Calculated properties

crystal & symmetry & theory & remark & mixing energy relative to Ca$_{4}$BiSbO and Ca$_{4}$PSbO in the I4mm structure [meV/atom] \\
\hline
Ca$_{12}$Bi$_{2}$PSb$_{3}$O$_{3}$ & Fmm2 & HSE06 & doubtful: it includes the strain energy of another functional's geometry & 7.135 \\